We ran PBEsol on orthorhombic Al₂AsIn₂PSb₂ in Fmm2 (uniaxial strain ε = -1% along [100]) and found that its volume per atom is 27.5 A^3/atom.
We ran PET-MAD-S 1.6 (machine-learned potential) on trigonal Al₃Ga₃P₂Sb₄ in P3m1 and found that its isotropic shear modulus μ (Hill approximation) is 32.75 GPa, its VRH-averaged elastic modulus E is 82.58 GPa, its elastic tensor component C11 is 102.2 GPa, its elastic tensor component C12 is 37.98 GPa, its elastic tensor component C13 is 27.53 GPa and its elastic tensor component C33 is 128.1 GPa.
When trigonal AlAs₃BGa in P3m1 (+3% biaxial (0001) strain at constant perpendicular cell length) is calculated with LC-ωPBE, the theoretical energy gap is 5.41 eV.
We ran HSE03 on Sn3Se2Te4 in P-3m1 and found that its electronic density of states near the Fermi level (within about 0.2 eV) is 0.501 states/eV per atom.
We ran MACE-MPA-0 (machine-learned potential) on monoclinic Al₂GaInP₂Sb₂ in P2 and found that its E_f is -0.26 eV atom⁻¹.
When Cu2SnSiS4 in I-42m is calculated with r²SCAN, the mass density is 4.174 g/cm³, the nearest-neighbor distance averaged over all atoms is 2.271 angstrom, the a-axis length is 5.922 angstrom and the average nearest-neighbor distance at the 4-coordinate Sn site is 2.810 angstrom.
We ran rSCAN on W2AlSb3 in P-4m2 and found that its volume per atom is 19.6 A^3/atom.
We ran rVV10 on monoclinic S₂Se₂VW in Cm and found that its E_f is -0.74 eV atom⁻¹.
We ran r²SCAN on monoclinic Co₂Fe₃ in C2/m (-2.4% (001) biaxial strain) and found that its electronic density of states near the Fermi level (within about 0.2 eV) is 0.458 states/eV per atom, its degree of spin polarisation around EF is -40.06 %, its highest spin magnetic moment among all atomic sites is 2.829 μB, its strain energy is 18.18 meV per atom and its mean in-plane normal stress in the tension-positive convention is -10.72 GPa.
We ran PBEsol+D3(BJ) on CdZn4Se4Te in Imm2 and found that its E_f is -0.40 eV atom⁻¹.
We ran HSE06 on tetragonal Al₂HfTi in P4/mmm and found that its Debye temperature ΘD from the average sound velocity is 435.7 K.
We ran MACE-MPA-0 (machine-learned potential) on hexagonal GaInO₃ and found that its E_f is -1.88 eV atom⁻¹.
We ran MS-PBEl on cubic Au₄Mg₃Zr in Im3̄m (remark: doubtful: it includes the strain energy of another functional's geometry) and found that its E_f is -0.62 eV atom⁻¹.
When trigonal GaInTe in P3m1 (uniaxial strain ε = +1% along [0001]) is calculated with PET-OMAD-S (machine-learned potential), the volume per atom is 26.5 A^3/atom.
When tetragonal Ge₂Ru₂Y in I4/mmm (in the CaRu₂Ge₂ lattice) is calculated with PBEsol, the minimum optical phonon frequency ω_min at the Γ point (imaginary modes negative) is 103.2 cm^-1, the 300 K lattice-scattering resistivity in the basal plane is 29.68 uOhm cm, the c-axis electron-phonon resistivity at 300 K is 15.58 uOhm cm, the λ is 0.354 and the mean free path le of conduction electrons at 300 K is 6.190 nm.
When Ag2VPO6 in C2/m is calculated with r²SCAN, the minimum first-shell distance around P is 1.528 angstrom and the maximum first-shell bond length around phosphorus is 1.546 angstrom.